First-principles data

r2SCAN run on IrO₂ (P4₂/mnm, #136), V_O–Cl complex, Cl next to 3 Ir and 5 O finished: Cl vibrational energy ħω (lowest of three modes, frozen host lattice) = 21 meV, ħω_2 of Cl in the frozen host (ω_1 ≤ ω_2 ≤ ω_3) = 56 meV, vibrational quantum hν of Cl in a rigid host (stiffest of three modes) = 69 meV